Calculated properties

formula; space group; method; remark; result
Fe4MnSi2V; #166; DFT (r2SCAN); -; "largest atomic moment 3.01 μB; magnetisation 0.54 T; size of the spin polarisation at Fermi level 100 %; lead of parallel spins over the best other order 8 meV per magnetic atom"
Li4Mn3O8; R-3m; r2SCAN+U; the magnetic order is undecided; "largest atomic moment 2.63 μB; magnetisation 0.76 T; lead of parallel spins over the best other order 0.0 meV per magnetic atom"